Calculated properties

With rev-vdW-DF2, we obtain for the reaction Co(CH3CH(CH3)NCHCHNC(CH3)CH3)(iPr-dad)* → Co(iPr-dad)* + CH3CH(CH3)NCHCHNC(CH3)CH3* on Al/Co-terminated CoAl(110) (iPr-dad: 1,4-diisopropyl-1,4-diazabutadiene) (remark: this method puts whole depositions too far uphill; the program warned about an electronic state) a reaction energy (each species adsorbed separately) of -0.40 eV.
With RPBE//rev-vdW-DF2, we obtain for the reaction HI* → H* + I* on Mo(110) (remark: not checked against measurements) a reaction energy (each species adsorbed separately) of -2.37 eV.
With optB88-vdW//rev-vdW-DF2, we obtain for the reaction Ru(tmm)* + O* → Ru(CH2C(CH)CH2)* + OH* on Ru(0001) (tmm: trimethylenemethane) (remark: this method puts whole depositions too far uphill) a reaction energy (each species adsorbed separately) of 0.26 eV.
Calculations on the reaction Mo(PhEt)2 → Mo(PhEt)* + PhEt (Mo(PhEt)2 = bis(ethylbenzene)molybdenum) on amorphous Ta2O5 surface bearing 4.7 OH groups per nm² (1.27 nm² cell) with optB88-vdW//r2SCAN+rVV10 (remark: not checked against measurements; one patch of a glass that a learned potential made; the slab has a lower form) yield a reaction energy (from the separated reactants to the separated products) of -0.11 eV.
Calculations on the reaction Al(CH3CH(CH2)CH3)(MeCp)* → Al(MeCp)* + CH3CH(CH2)CH3* on Al/Sc-terminated Al3Sc(111) with optB88-vdW//rev-vdW-DF2 (remark: this method puts whole depositions too far uphill) yield a reaction energy (each species adsorbed separately) of -0.03 eV.
With optB88-vdW//r2SCAN+rVV10, we obtain for the reaction aniline → NHPh* + H* (by N-H scission, with further changes of bonds) on bare C54-TiSi2(001) (1.57 nm² cell) (remark: not checked against measurements; other bonds change too; the slab has a lower form) a reaction energy (from the separated reactants to the adsorbed products) of -1.72 eV.
Calculations on the reaction [C6H6N]* + Mo(PhEt)2 → [C6H6N]Mo(PhEt)* + PhEt (Mo(PhEt)2 = bis(ethylbenzene)molybdenum) at a full inhibitor layer of aniline (bound by aniline → C6H6N* + ½ H2; 4.5 per nm²), less one molecule per cell, on clean TiN (100) facet (1.78 nm² cell) with optB88-vdW//r2SCAN+rVV10 (remark: not checked against measurements; a structure isn't fully relaxed) yield a reaction energy (from the separated reactants to the adsorbed products) of 0.28 eV and a reaction energy (from the separated reactants to the separated products) of 1.08 eV.
Calculations on F atom transfer from adsorbed SiF3 to the Si-terminated Mo3Si(110) surface, leaving SiF2* with r2SCAN+rVV10//rev-vdW-DF2 (remark: not checked against measurements) yield a reaction energy (each species adsorbed separately) of 0.41 eV.